{"formula": "B3InN3P", "sg": "Amm2, #38", "xc": "r²SCAN", "remark": "doubtful", "optical reflectivity at a wavelength of 589 nm [%]": 30.47, "refractive index at 589 nm": 2.441}
{"formula": "Al2LuO6Y", "sg": "P-3m1, #164", "case": "+1% [1-100] uniaxial strain", "xc": "PET-MAD-S 1.6 (machine-learned potential)", "atomic volume [Å3/atom]": 11.5}
{"formula": "InMg3Pb2Pd2Ru", "sg": "Amm2, #38", "xc": "PET-MAD-S 1.6 (machine-learned potential)", "atomic volume [Å3/atom]": 19.3}
{"formula": "Sr2MgTe3", "sg": "P-3m1", "case": "P3m1 order with 17% unlike pairs", "xc": "SevenNet-0 (machine-learned potential)", "atomic volume [Å3/atom]": 34.1}
{"formula": "Sc5Co4Sn", "sg": "P4/mmm", "xc": "HSE03", "remark": "doubtful: it relaxed to a cell whose proportions differ from the given one's by over 8%", "magnetization M [μB/atom]": 0.20}
{"formula": "Se4Te3", "sg": "C2/m, #12", "case": "external pressure of 1.5 GPa", "xc": "vdW-DF3-opt2", "electronic DOS in a window of about ±0.2 eV centered on the Fermi energy [states/eV per atom]": 0.191}
{"formula": "Zn2AlNS2", "sg": "Cmc21", "xc": "r²SCAN", "directionally averaged hole effective mass (harmonic mean) [mₑ]": 0.594}
{"formula": "S2Sn", "case": "2D slab", "xc": "r²SCAN", "average electron effective mass [mₑ]": 0.38}
{"formula": "GeSSe", "sg": "Ima2", "case": "on the lattice of SiSSe", "xc": "optB88-vdW", "calculated minimum direct band gap [eV]": 1.190}
{"formula": "MoS2Se2V", "sg": "R3m, #160", "case": "-2.4% (0001) biaxial strain, out-of-plane dimension fixed", "xc": "HSE06+D3(BJ)", "highest spin magnetic moment among all atomic sites [μB]": 1.140}
{"formula": "LiZn2AlO4", "sg": "I-42m", "xc": "RPA@r2SCAN", "remark": "doubtful: it includes the strain energy of another functional's geometry", "heat of formation [eV/atom]": -2.36}
{"formula": "Se4Te2Ti3", "sg": "P3m1, #156", "case": "external pressure of 3 GPa", "xc": "HSE06+D3(BJ)", "calculated bandgap [eV]": 0.00}
{"formula": "ordered Hg0.8Zn0.2Se0.4Te0.6", "sg": "R3m, #160", "xc": "BEEF-vdW", "atomic volume [Å3/atom]": 34.1}
{"formula": "AgGa2InSc4", "sg": "R-3m, #166", "xc": "GGA-PBEsol", "atomic volume [Å3/atom]": 19.5}
{"formula": "BiFO", "case": "2D slab", "xc": "GGA-PBEsol", "heat of formation [eV/atom]": -1.78}
{"formula": "HfZr2S3Te3", "sg": "Cm", "case": "+2.4% biaxial strain in the (001) plane, other dimensions held", "xc": "rev-vdW-DF2", "electronic DOS in a window of about ±0.2 eV centered on the Fermi energy [states/eV per atom]": 0.178, "E_strain [meV per atom]": 9.529, "average in-plane stress (tensile positive) [GPa]": 2.395}